Simulation summary

C in P63/mmc (graphitic structure, in tension along [2-1-10], other stresses relaxed) was studied in optB88-vdW, where its true tensile stress σ at ε = 27.5% equals 113.2 GPa, its true tensile stress σ at ε = 30% equals 112.0 GPa, its true tensile stress σ at ε = 32.5% equals 111.7 GPa and its true tensile stress σ at ε = 35% equals 110.0 GPa.
Within r2SCAN meta-GGA, tantalum in Im-3m, cubic (under uniaxial tension along [111], all other stress components relaxed) is found to have a true tensile stress σ at ε = 1% of 1.97 GPa, a true tensile stress σ at ε = 2.5% of 4.98 GPa, a true tensile stress σ at ε = 5% of 9.43 GPa, a true tensile stress σ at ε = 7.5% of 12.1 GPa and a true tensile stress σ at ε = 8.8% of 12.3 GPa.
silica in P3₁21, trigonal (trigonal α-quartz lattice, stretched along [10-11], other strains unconstrained) was studied in r2SCAN meta-GGA (remark: the indices depend on the axes' setting, which may be turned 180° about c from the usual one), where its true tensile stress σ at ε = 1% equals 0.74 GPa, its true tensile stress σ at ε = 2.5% equals 1.79 GPa, its true tensile stress σ at ε = 5% equals 3.50 GPa, its true tensile stress σ at ε = 7.5% equals 5.89 GPa, its true tensile stress σ at ε = 8.8% equals 7.96 GPa and its true tensile stress σ at ε = 10% equals 10.4 GPa.
copper in Fm-3m, cubic (uniaxial deformation normal to the (110) planes, Poisson effect suppressed) was studied in r2SCAN meta-GGA (remark: past the first instability in r2SCAN), where its true tensile stress σ at ε = 33% equals 22.3 GPa, its true tensile stress σ at ε = 36% equals 22.4 GPa, its true tensile stress σ at ε = 39% equals 22.5 GPa, its true tensile stress σ at ε = 42% equals 22.5 GPa, its true tensile stress σ at ε = 45% equals 22.5 GPa and its true tensile stress σ at ε = 48% equals 22.4 GPa.
Within RPBE, silicon carbide in F-43m, cubic (under uniaxial tension along [111], all other stress components relaxed) is found to have a true tensile stress σ at ε = 15% of 43.0 GPa, a true tensile stress σ at ε = 16.2% of 42.5 GPa and a true tensile stress σ at ε = 17.5% of 41.2 GPa.
An ordered alloy with Zn on 1 of 16 Si sites in Si in Fd-3m (neutral Si15Zn cell of symmetry F-43m, in tension along [111], other stresses relaxed) was studied in DFT (PBEsol), where its true tensile stress σ at ε = 1% equals 1.21 GPa, its true tensile stress σ at ε = 2.5% equals 2.75 GPa, its true tensile stress σ at ε = 5% equals 5.37 GPa, its true tensile stress σ at ε = 7.5% equals 8.52 GPa, its true tensile stress σ at ε = 10% equals 11.8 GPa and its true tensile stress σ at ε = 12.5% equals 14.8 GPa.
Within DFT (PBEsol), zirconia in P4₂/nmc, tetragonal (tetragonal structure, in tension along [001], other stresses relaxed) (remark: past the first instability in r2SCAN) is found to have a true tensile stress σ at ε = 5% of 11.2 GPa, a true tensile stress σ at ε = 7.5% of 14.4 GPa, a true tensile stress σ at ε = 10% of 16.4 GPa, a true tensile stress σ at ε = 11.2% of 17.3 GPa, a true tensile stress σ at ε = 12.5% of 17.7 GPa and a true tensile stress σ at ε = 15% of 18.3 GPa.
An ordered substitutional alloy with P occupying 1/4 of the As sites in gallium arsenide in F-43m, cubic (charge-neutral Ga₄As₃P cell with P-43m symmetry, under [111] uniaxial tensile stress, remaining stresses zero) was studied in DFT (PBEsol), where its true tensile stress σ at ε = 15% equals 13.5 GPa, its true tensile stress σ at ε = 16% equals 13.5 GPa, its true tensile stress σ at ε = 17.5% equals 13.4 GPa and its true tensile stress σ at ε = 20% equals 12.3 GPa.
Al2O3 in R-3c (corundum-type structure, in uniaxial strain normal to (10-10), lateral lattice held) was studied in DFT (PBEsol), where its true tensile stress σ at ε = 1.2% equals 5.40 GPa, its true tensile stress σ at ε = 3% equals 12.8 GPa, its true tensile stress σ at ε = 6% equals 23.1 GPa, its true tensile stress σ at ε = 9% equals 31.2 GPa, its true tensile stress σ at ε = 12% equals 35.9 GPa and its true tensile stress σ at ε = 13.8% equals 36.8 GPa.
Within RPBE, NiSi in Pnma (MnP-type structure, axes b < a < c, in tension along [101], other stresses relaxed) (remark: not well converged with the k-mesh, so an early peak may not be real; past the peak, where the crystal may have given way) is found to have a true tensile stress σ at ε = 3.1% of 3.25 GPa.
Within r2SCAN meta-GGA, LiNbO3 in R3c (LiNbO3-type structure, in tension along [10-1-1], other stresses relaxed) is found to have a true tensile stress σ at ε = 11.2% of 7.63 GPa and a true tensile stress σ at ε = 12.5% of 7.10 GPa.
An ordered substitutional alloy with Fe occupying 1/8 of the Al sites in aluminum nitride in P6₃mc, hexagonal (wurtzite, charge-neutral Al₇FeN₈ supercell, space group P3m1, uniaxial tension along [0001], other stress components relaxed) was studied in r2SCAN meta-GGA, where its true tensile stress σ at ε = 15% equals 40.9 GPa and its true tensile stress σ at ε = 17.5% equals 40.0 GPa.
tantalum nitride in P-6m2, hexagonal (WC-type, [0001] tension under a constant hydrostatic pressure of 4 GPa, other stress components relaxed, stress and strain relative to the hydrostatic state) was studied in RPBE (remark: past the first instability in r2SCAN), where its true tensile stress σ at ε = 17.5% equals 88.5 GPa, its true tensile stress σ at ε = 20% equals 95.3 GPa, its true tensile stress σ at ε = 22.5% equals 100.9 GPa, its true tensile stress σ at ε = 25% equals 105.3 GPa, its true tensile stress σ at ε = 27.5% equals 108.4 GPa and its true tensile stress σ at ε = 30% equals 110.1 GPa.
Within RPBE, PtAl2 in Fm-3m (fluorite-type structure, in tension along [100], other stresses relaxed) (remark: past the first instability in r2SCAN) is found to have a true tensile stress σ at ε = 55% of 32.4 GPa, a true tensile stress σ at ε = 57.5% of 32.1 GPa and a true tensile stress σ at ε = 60% of 31.6 GPa.
Within DFT (PBEsol), scandium trialuminide in Pm-3m, cubic (L12-ordered, fully relaxed [111] tensile test) is found to have a true tensile stress σ at ε = 30% of 16.1 GPa, a true tensile stress σ at ε = 32.5% of 15.9 GPa and a true tensile stress σ at ε = 35% of 15.7 GPa.
Within RPBE, cobalt disilicide in Fm-3m, cubic (fluorite structure, uniaxial tension along [210], all other stress components relaxed) (remark: past the first instability in r2SCAN) is found to have a true tensile stress σ at ε = 12.5% of 15.1 GPa, a true tensile stress σ at ε = 15% of 17.4 GPa, a true tensile stress σ at ε = 17.5% of 19.4 GPa, a true tensile stress σ at ε = 20% of 21.6 GPa, a true tensile stress σ at ε = 22.5% of 23.6 GPa and a true tensile stress σ at ε = 25% of 25.3 GPa.